DFT results

PBEsol predicts that CuRu2 (space group #155) has a near-Fermi-level density of states (DOS, window half-width ≈ 0.2 eV) of 1.280 states/eV per atom, a ħω_p (directional average) of 3.042 eV, a basal-plane Drude plasma energy ħω_p of 3.112 eV, a free-carrier plasma energy in the c direction of 2.896 eV, a mean ρ0 × λ over crystal directions of 10.33 10⁻¹⁶ Ω m² and a resistivity–mean free path product in the basal plane of 10.82 10⁻¹⁶ Ω m².

HSE06 gives ZnCdCaO3 (space group #11) a theoretical VBM–CBM gap of 2.84 eV.

LDA gives InGa3N3As (space group Cm) (+3% biaxial strain in the (010) plane) a theoretical VBM–CBM gap of 0.00 eV.

PBEsol gives InCaI3 (space group #63) a highest Gamma-point phonon wavenumber of the calculated cell of 191.5 cm-1.

PBEsol gives AgFr4Br3 (space group #65) a transverse elastic wave velocity in the polycrystal of 0.960 km/s and an elastic Debye temperature θD of 86.67 K.

PBEsol gives Al2GaP3 (space group #156) (uniaxial strain ∥ [0001]: +3%, transverse dimensions constant) an E_strained − E_unstrained of 9.167 meV atom⁻¹ and a tension-positive uniaxial stress of 4.818 GPa.

r2SCAN predicts that MoB3 (space group #166) has a frequency of the lowest Γ-point optical mode (negative values denote imaginary frequencies) of 247.7 cm-1.

HSE06 predicts that NiCu4In (space group P6/mmm) has a near-Fermi-level density of states (DOS, window half-width ≈ 0.4 eV) of 0.303 states/eV per atom.

LDA gives Nb2Ti2CN3 (space group #44) a near-Fermi-level density of states (DOS, window half-width ≈ 0.2 eV) of 0.406 states/eV per atom.

HSE06+D3(BJ) predicts that Zr3PtSe8 (space group P-3m1) (remark: doubtful: the gap is so narrow that the bands may be crossed or inverted) has a theoretical smallest direct gap of 1.098 eV.

PBEsol predicts that Zn3Se2S (space group Cmc21) has an E_f of -0.71 eV/atom.

r2SCAN predicts that Tl2Ba2O5 (space group #46) (+2.4% biaxial (001) strain at constant perpendicular cell length) has a mean nearest-neighbour (NN) spacing of 2.302 angstrom, a minimum first-shell distance around Ba of 2.707 angstrom and a longest Ba bond length in the first coordination shell of 2.996 angstrom.

PBEsol gives Cd2Al3InO8 (space group R-3m) a mean atomic volume of 11.2 Å³/atom.

PBEsol gives Lu3Al (space group Pm-3m) (on the lattice of La3Al) a mean nearest-neighbour (NN) spacing of 3.455 angstrom and a Lu-site bond length averaged over the 12 nearest neighbours of 3.455 angstrom.

PET-MAD-S 1.6 (machine-learned potential) predicts that ZnAuYLa (space group #216) has a frequency of the lowest Γ-point optical mode (negative values denote imaginary frequencies) of 62.31 cm-1.

HISS+SOC gives In3BN2P2 (space group #115) ((001) biaxial strain, ε = -1.5%) an E_strained − E_unstrained of 4.421 meV atom⁻¹ and a mean in-plane stress (negative in compression) of -2.949 GPa.